Q: What does B2GP-PLYP-D3(BJ)//ωB97X-D3(BJ) give for the gas-phase electron-impact dissociative ionization Ga(OH) + e⁻ → OH⁺ + Ga + 2e⁻ (remark: not checked against measurements)?
A: The thermochemical reaction threshold ΔE(0 K) is 17.63 eV.

Task: estimate the a collision-limit estimate on r2SCAN-D4//PBE0-D3(BJ) result for the gas-phase reaction MoOF3 → MoOF2 + F (remark: not checked against measurements).
Answer: upper bound on log10(k∞/s⁻¹) at 200 °C -35.4, upper bound on log10(k∞/s⁻¹) at 300 °C -26.3 and upper bound on log10(k∞/s⁻¹) at 400 °C -19.9

Task: estimate the transition-state theory on r2SCAN-D4//PBE0-D3(BJ) result for the gas-phase reaction Ta(NEtMe)5 + HF → TaF(NEtMe)4 + HNEtMe (remark: not checked against measurements; the reactants first form a complex; the barrier from the reactants' complex may be much higher).
Answer: log10(k_obs/s⁻¹) under pseudo-first-order conditions, 100 Pa co-reactant, 200 °C 4.7, log10(k_obs/s⁻¹) under pseudo-first-order conditions, 100 Pa co-reactant, 300 °C 4.1 and log10(k_obs/s⁻¹) under pseudo-first-order conditions, 100 Pa co-reactant, 400 °C 3.8

Q: What does r2SCAN give for a single La impurity in phosphosilicate glass at 1 P : 8 Si (lowest-energy site per supercell, averaged over supercells) (remark: not checked against measurements; the glass is a bond-switching model)?
A: The (3+/+) charge transition level above the VBM is 2.02 eV and the (+/0) charge transition level above the VBM is 4.04 eV.